DFT results

formula; symmetry; functional; result
Zr2Au4Zn3; C2/m; r²SCAN; "average Bader charge of Zr 1.75 e; average Bader charge of Au -1.05 e; average Bader charge of Zn 0.23 e"
orthorhombic Al4AgTe7; Pmn21; r2SCAN+rVV10; "average Bader charge of Ag 0.15 e; average Bader charge of Al 1.97 e; average Bader charge of Te -1.15 e"
triclinic C4H13N3NiO6V2; P-1; r2SCAN+rVV10; "average Bader charge of N -1.12 e; average Bader charge of H 0.19 e; average Bader charge of Ni 1.27 e; average Bader charge of V 2.24 e; average Bader charge of C 0.33 e; average Bader charge of O -1.02 e"
CaNi4SbAs2; P4/mmm; r²SCAN; "average Bader charge of Ca 1.42 e; average Bader charge of Ni -0.08 e; average Bader charge of Sb 0.10 e; average Bader charge of As -0.61 e"
monoclinic C12H11N5O2S; Pc; r2SCAN+rVV10; "average Bader charge of C 0.24 e; average Bader charge of H 0.20 e; average Bader charge of O -0.52 e; average Bader charge of N -0.81 e; average Bader charge of S -0.01 e"
trigonal Lu2O2Se; P-3m1; r²SCAN; "average Bader charge of Lu 2.11 e; average Bader charge of O -1.43 e; average Bader charge of Se -1.35 e"
Sr2Pd6SiSb; C2/m; r²SCAN; "average Bader charge of Sr 1.46 e; average Bader charge of Pd -0.61 e; average Bader charge of Si 0.79 e; average Bader charge of Sb -0.05 e"
monoclinic NiCaF4; C2/c; r2SCAN+U; "average Bader charge of Ca 1.69 e; average Bader charge of Ni 1.50 e; average Bader charge of F -0.80 e"